TlB6 (Pm-3m) was studied in linear response in PBEsol, where its λe-ph equals 0.61.
BiInMgH (P4/nmm) was studied in linear response in PBEsol, where its λe-ph equals 0.95.